| Formula | Space group | System | Theory | E_vac − E_F [eV] |
|---|---|---|---|---|
| CaAs2 | P2_1/m, monoclinic | (0 1 0) facet, 9.4 Å thick | HSE06 hybrid DFT | 4.23 |
| ZrPdIn2 | Cmcm, orthorhombic | (0 0 1) facet, 3.5 Å thick | HISS | 3.99 |
| Rh2PdSn | I4/mmm, tetragonal | (1 0 0) facet, 4.1 Å thick | DFT (PBEsol) | 4.89 |
| Sc6Sn2O | - | (0001) film, about 10 Å thick (on the ordered crystal's own axes), with Ga for the outermost Sc | optB88-vdW | 4.10 |
| VPd3Cu2 | - | (101) film, ~13 Å thick ({301} of the parent tetragonal lattice), outermost Cu replaced by Ag | r2SCAN meta-GGA | 4.36 |
| RhIn4 | P4/mmm, tetragonal | (0 0 1) facet, 6.0 Å thick | r²SCAN+rVV10 | 4.23 |
| MgSc2Br6 | C2/m | sheet, 2 layers | r²SCAN+D3(BJ) | 3.64 |
| LaAgAl4Ge2 | R-3m, rhombohedral | (10-10) facet, 3.7 Å thick | r2SCAN meta-GGA | 4.30 |
| Ti4Nb3 | I4/mmm | (110) surface, 4.6 Å film | HSE06 hybrid DFT | 4.38 |
| HfZr2Ti2N5 | I4mm, tetragonal | (1 1 0) facet, 6.6 Å thick | r2SCAN meta-GGA | 2.23 |
| TiNb7 | I4/mmm | (100) surface, 4.6 Å film | r2SCAN meta-GGA | 4.44 |
| SrRuSi2 | - | (010) film, thickness ≈ 8 Å, indices referred to the ordered cell | HSE06 hybrid DFT | 3.55 |
| La8AgSn2 | C2/m, monoclinic | (1 0 0) facet, 9.4 Å thick | DFT (PBEsol) | 3.12 |
| Y3ScIn4 | - | (110) film, about 10 Å thick, with Ga for the outermost In | DFT (PBEsol) | 3.49 |
| RuIrO4 | Cmmm | (010) surface, 12.6 Å film | DFT-LDA | 6.17 |
| La4BBrCl4 | C2/m, monoclinic | (1 0 0) facet, 8.6 Å thick | PBEsol+D3(BJ) | 2.96 |